DFT results

isolated Ca⁰–Bi⁰ atom pair, lowest-lying state found, measured from the free-atom dissociation limit / scalar-relativistic CCSD(T) (remark: not checked against measurements; lacks spin-orbit coupling, which matters here) / energy relative to the separated atoms at R = 1.8 Å: 11.30 eV / energy relative to the separated atoms at R = 2 Å: 5.529 eV / energy relative to the separated atoms at R = 2.2 Å: 2.573 eV
a-In–Ga–Zn–O with cation ratio In:Ga:Zn = 1:3:6, Ga atom (bonded to 4 O; 3.66 Å from the defect) at an O vacancy holding one H (charge -1; as H on metal; the missing O was bonded to 2 Ga and 2 Zn; nearest metals Ga at 1.8 Å, Ga at 2.2 Å, Zn at 2.4 Å, Zn at 2.6 Å and Zn at 2.9 Å) / r2SCAN meta-GGA (remark: not checked against measurements; a learned potential made the glass; metals trap two of the electrons, and in HSE06 such forms are almost never as stable as charge +1; without the cell's charged background, about 0.2 eV higher per unit of positive charge; with the core hole its sign may differ) / initial-state Ga 1s core-level shift (CLS) from the mean Ga binding energy in the defect-free film: 0.31 eV / initial-state ΔBE(Ga 1s) vs. the same atom without the defect: 0.17 eV
3C-carborundum (F-43m), carbon divacancy (V_C–V_C), 3C polytype, charge +1, spin 1/2, about Cs symmetry, nucleus: Si with 4 C at 1.88 to 1.92 Å, 3.1 Å from the atom with the most spin, mean of 2 alike / r2SCAN on HSE06 geometries / site spin magnetisation (Voronoi-cell integration): 0.005 electrons
Ru on the Si site at the (110) twin boundary in MnP-type NiSi, solute concentration per unit boundary area: 1.47 nm⁻² / GGA-PBEsol (remark: not checked against measurements) / E_seg at the most stable site vs. the same site type in bulk NiSi (negative if bound): -1.15 eV
amorphous phase of InGaZnO4 (270 K/ps quench), O atom (bonded to 1 In, 1 Ga and 2 Zn; 3.14 Å from the defect) at an O vacancy holding two H (charge +2; as one H on metal and a hydroxyl; the missing O was bonded to 1 In, 1 Ga and 2 Zn; nearest metals Ga at 1.8 Å, Zn at 2.1 Å, In at 2.3 Å, Zn at 2.5 Å and Zn at 3.3 Å) / HSE06 on r2SCAN geometries (remark: such values missed their lab check; a learned potential made the glass) / ¹⁷O quadrupole coupling C_Q (eQV_zz/h): 2.20 MHz
Re2C (P63/mmc) / r2SCAN+SOC + Boltzmann transport (remark: the same calculation in r2SCAN missed its lab check) / ρph along the a axis at 673 K: 29.8 μΩ·cm / ρph along the c axis at 673 K: 12.6 μΩ·cm / phonon-limited electrical resistivity at 673 K, averaged over directions: 20.5 μΩ·cm
Mo(HF)NF5* → MoNF5* + HF* on the Mo/N-terminated β-Mo2N(001) surface / harmonic transition-state theory on RPBE//rev-vdW-DF2 (remark: no saddle, as the path falls straight to the products; a reactant or product has no intact minimum) / log10 of the backward rate constant in site⁻¹ s⁻¹ at 300 °C and unit coverages: 9.0
Cu2O(100) model of the Cu native oxide, with 5.6 bridging OH sites per nm², reaction O-H* + Hf(OtBu)4 → O-Hf(OtBu)3* + tBuOH (Hf(OtBu)4 = tetrakis(tert-butoxo)hafnium), surface cell area 1.43 nm², p = 10 Pa / transition-state theory on r2SCAN+rVV10 (remark: this method missed its lab check on sticking probabilities; crowded by its periodic images) / base-10 logarithm of the reverse rate coefficient in s⁻¹ at 250 °C: 6.0 / log10 of the probability of reaction per gas-surface collision at 250 °C: -0.1
adsorbed H atom on NH-precovered Mo(110), NH precoverage 12.5 × 10¹⁴ cm⁻², in-plane cell area 1.12 nm² / rev-vdW-DF2 (remark: this method missed its lab check on clean surfaces) / formation energy referenced to gas-phase H2: -0.40 eV / ΔΔE_ads vs. clean surface (positive = weaker binding): 0.31 eV
clean Ge(001)-2×1, neutral Sb atom on Ge's site, 1.28 nm² cell / r2SCAN+rVV10 / average Sb–host bond length in the topmost atomic layer: 2.67 Å / avg. Sb-host bond length (Sb in atomic layer 2): 2.67 Å / mean length of the Sb atom's bonds to the host (in the third atomic layer (between the dimer rows)): 2.65 Å / mean length of the Sb atom's bonds to the host (in the third atomic layer (under a dimer row)): 2.85 Å / mean length of the Sb atom's bonds to the host (in the fourth atomic layer (between the dimer rows)): 2.65 Å / mean length of the Sb atom's bonds to the host (in the fourth atomic layer (under a dimer row)): 2.62 Å
ZnO (zinc monoxide), cobalt substituting for zinc (Co_Zn), charge 0, spin 3/2, about C3v symmetry, nucleus: Co with 4 O at 1.97 to 1.99 Å, part of the defect and with the most spin / PBEsol on HSE06 geometries (remark: transition-metal guests' couplings missed their lab check; not a gapped ground state in this method; the orbital term is left out, and may be large) / ⁵⁹Co isotropic hyperfine parameter a: -134 MHz / axial hyperfine interaction constant b for Co-59 (A∥ = a + 2b): -3.25 MHz
SiH on Rh(111), in-plane cell area 1.01 nm² / RPBE//rev-vdW-DF2 (remark: the surface itself rearranges) / mean formation energy per adsorbate at 11.9 per nm², against SiH4(g) and H2(g): -1.07 eV
a-SiBCN (8 at.% H, Si28B24N54C8H10 supercell), one CO2 molecule, energetically preferred site in one glass model, centered 3.12 Å from the nearest atom of the unperturbed network, closest approach O–H at 2.53 Å / r2SCAN+rVV10 (remark: not checked against measurements; the glass is a bond-switching model; for the intact gas, which may also react with the glass) / gas insertion energy E_ins (w.r.t. the free gas, negative for binding): -0.62 eV / change in zero-point energy on dissolution: 0.02 eV
amorphous In-Ga-Zn oxide (In:Ga:Zn = 2:3:1), O atom (bonded to 2 Ga and 1 Zn; 2.70 Å from the defect) at an O vacancy holding two H (charge +2; as one H on metal and a hydroxyl; the missing O was bonded to 1 In and 2 Ga; nearest metals Ga at 2.0 Å, In at 2.0 Å, Ga at 2.5 Å, Zn at 3.5 Å and Ga at 3.5 Å) / r2SCAN meta-GGA (remark: not checked against measurements; a learned potential made the glass; without the cell's charged background, about 0.2 eV higher per unit of positive charge; with the core hole its sign may differ) / initial-state O 1s core-level shift (CLS) from the mean O binding energy in the defect-free film: -0.12 eV / initial-state ΔBE(O 1s) vs. the same atom without the defect: 0.44 eV
solid Sn4(C5H2F6O4)2 (C5H2F6O4 has SMILES [O-]C([O-])(CC([O-])([O-])C(F)(F)F)C(F)(F)F), molecular crystal, SG I41/a, 2 f.u./primitive cell / rev-vdW-DF2 / density ρ: 3.083 g/cm3 / lattice constant a: 14.610 Å / lattice constant c: 9.639 Å
vaporization of solid HfI4 according to 2 HfI4(s) → Hf2I8(g), chain-like C2/c structure with a 4-formula-unit primitive cell / rev-vdW-DF2 (remark: this method missed its lab check on differences between like compounds; this functional's sublimation energies depend on the pseudopotentials) / sublimation energy at 0 K without ZPE: 219.4 kJ/mol / sublimation enthalpy ΔH_sub at 298 K: 214.6 kJ/mol
amorphous SiO2 with 4.1 OH per nm², reaction OH* + BuSH → SBu* + H2O (BuSH = butanethiol), 1.45 nm² cell, gas at 10 Pa / transition-state theory on ωB97M-V//r2SCAN+rVV10 (remark: r2SCAN+rVV10 missed its lab check on sticking probabilities; one patch of a glass that a learned potential made; the slab has a lower form) / common logarithm of the net per-site reaction rate in s⁻¹ at 150 °C, competition from other reactions ignored: -11.0 / common logarithm of the net per-site reaction rate in s⁻¹ at 250 °C, competition from other reactions ignored: -9.1 / common logarithm of the net per-site reaction rate in s⁻¹ at 350 °C, competition from other reactions ignored: -7.9 / common logarithm of the net per-site reaction rate in s⁻¹ at 450 °C, competition from other reactions ignored: -6.9
a-In–Ga–Zn–O with cation ratio In:Ga:Zn = 5:1:6, H atom (neighbours Zn at 1.75 Å (which has 4 O), In at 1.89 Å (5 O); nearest O at 2.52 and 2.62 Å) at an O vacancy holding two H (charge 0; as two H on metals; the missing O was bonded to 2 In and 1 Ga; nearest metals Ga at 1.8 Å, In at 2.1 Å, Zn at 3.0 Å, In at 3.2 Å and Zn at 3.4 Å) / HSE06 on r2SCAN geometries (remark: such values missed their lab check, which had only other elements; a learned potential made the glass; includes a lasting rearrangement of the glass) / C_Q(²H): 0.042 MHz / asymmetry parameter η of the electric field gradient tensor: 0.76
gaseous Rh(C2H4), name: (ethylene)rhodium / PBE0-D3(BJ)//ωB97X-D3(BJ) (remark: not checked against measurements) / first vertical ionization energy: 7.19 eV / IE_ad: 7.10 eV / vertical first electron affinity: 0.42 eV / adiabatic EA: 0.46 eV / vertical detachment energy of the anion: 0.45 eV
[VF2(H2O)4] species in an aqueous medium, six-coordinate octahedral, total spin 3/2 / B3LYP-D4/C-PCM with no outer waters / O–H bond length for the most positively charged H: 0.970 Å / ZPE: 260.4 kJ/mol / coordination number of V: 6
gaseous CdCl2⁻, doublet, anion of: cadmium dichloride / ωB97X-D3(BJ) / stockholder (Hirshfeld) charge on Cd: 0.10 e / Hirshfeld charge q(Cl) per atom: -0.55 e / Hirshfeld spin population ρ_spin(Cd): 0.79 / Hirshfeld spin on each Cl: 0.11
gaseous HfF2Cl, name: chlorodifluorohafnium / ωB97M-V//ωB97X-D3(BJ) (remark: not checked against measurements) / first vertical ionization energy: 8.23 eV / IE_ad: 7.93 eV / vertical first electron affinity: 1.26 eV / adiabatic EA: 1.29 eV / vertical detachment energy of the anion: 1.39 eV
beta-trisilicon tetranitride, selenium substituting for nitrogen (Se_N), on N bonded to 3 Si at 1.74 Å on average, magnetization 0 μB per cell at charge +1 and 1 μB per cell at charge 0, not the lowest-energy form at charge 0 / r2SCAN meta-GGA (remark: one charge is never the lowest (negative U); this method missed its lab check) / trap level Et − Ev (+1/0): 3.86 eV / trap depth Ec − Et (+1/0): 1.13 eV
bare monoclinic HfO2(-111), C atom (bonded to 2 H, C and Zn, and to Hf of the surface) of intact adsorbed ZnEt2, coverage 0.76 per nm² / PBEsol ΔSCF on r2SCAN+rVV10 geometries (remark: not checked against measurements) / core-level C 1s binding-energy shift (relative to C bonded to 2 H, C and Zn in gaseous ZnEt2): -0.81 eV
aqueous equilibrium [Hf(OH)2(H2O)6]²⁺ + NO3⁻ + H⁺ ⇌ [Hf(NO3)(OH)(H2O)5]²⁺ + 2 H2O, ligand, in any protonation state: nitrate / r2SCAN-D4/SMD//B3LYP-D4 with no outer waters and a literature proton hydration energy (remark: not checked against measurements, and ωB97M-V/SMD's mean absolute error on binding constants is 8.1 log units) / log10 equilibrium constant (25 °C): 2.8
Ag (metallic silver) (Fm-3m), 1/6[11-2](111) slip, εzz = +3% (z ∥ plane normal), enthalpy at the corresponding fixed σzz / r2SCAN meta-GGA / magnitude of the slip vector: 1.676 Å
stage-1 LiC6 / RPBE (remark: not checked against measurements) / a-axis ρ₀λ figure of merit in the constant-mean-free-path approximation: 9.28 ×10⁻¹⁶ Ω m² / ρ₀λ product along c (constant mean free path approximation): 55.5 ×10⁻¹⁶ Ω m² / direction-averaged ρ₀λ product (constant mean free path approximation): 12.8 ×10⁻¹⁶ Ω m²
CH3NH2 adsorbed on CsCl-type RuSi(110) with Ru/Si termination / rev-vdW-DF2 / ΔZPE_ads: 0.09 eV / q_Bader(ads): 0.13 e / change in work function due to adsorption of one adsorbate per 0.97 nm²: -1.02 eV / highest-frequency harmonic mode of the adsorbate: 3393 cm⁻¹
the aqueous cleavage of the Si-Si bond of Si(SiH3)2F-SiH3 (a cluster model of silicon) by water, 3 further explicit waters, in pure water, associative path / ωB97M-V/C-PCM//B3LYP-D4 (remark: this method missed its lab check) / Gibbs energy of activation at 25 °C taken as the largest increase from the reactants or any preceding minimum: 115.3 kJ/mol / log₁₀(k_TST/s⁻¹) per bond (pure H₂O, 25 °C): -7.4
formation of Al(CH3CH(CH2)CH3)3* and Cl* from Al(CH3CH(CH2)CH3)3Cl* on the RuAl(100) slab terminated by Al atoms / r2SCAN+rVV10//rev-vdW-DF2 (remark: this method puts whole depositions too far uphill) / ΔrE for separately adsorbed species: 0.06 eV
interstitial Mo in amorphous AlN, charge state q = +3, electron chemical potential at midgap, average over the cells' most stable sites / r2SCAN meta-GGA (remark: not checked against measurements; a learned potential made the glass) / heat of solution relative to bulk Mo: 4.43 eV / solution energy with a gas-phase Mo atom as reference: -1.18 eV
clean (0001) face of Al2O3 in the alpha phase, reacted SiH3Cl (split into SiH3 (on O) and Cl (on Al)), adsorption density 0.73 nm⁻² / r2SCAN on r2SCAN+rVV10 geometries (remark: other products may be lower) / adsorption-induced vacuum level shift ΔE_vac (relative to the surface without adsorbate): 0.79 eV